Calculations on the band of the Si-O stretch of O bonded to Ru and Si (the lower in wavenumber of 2 such; one mode per cell) at the reacting site after the step O-H* + O-Ru(EtCp)* → (O)2Ru* + EtCpH (earlier: Ru(EtCp)(dmpd) binds at O-H and loses dmpd as Hdmpd; dmpd = 2,4-dimethylpentadienyl) on a-SiO2 with 4.1 surface OH sites per nm² (1.5 nm² cell) with r²SCAN+rVV10 (remark: one small patch, and a learned potential made the glass; the product may have lower forms) yield an average length of the bonds undergoing the stretching vibration of 1.607 Å and an axial component of the bond's Cartesian interatomic force constant of 28.6 eV/Å².